Simulation summary

Calculations on a 2D sheet of Hf₃SnSSe₇ with DFT (PBE) (remark: doubtful: it includes the strain energy of another functional's geometry) yield a heat of formation of -1.1 eV/atom.
With DFT (PBE), we obtain for Cs₄Au₆S₅ (#157) (remark: doubtful: it includes the strain energy of another functional's geometry) a heat of formation of -0.7 eV/atom.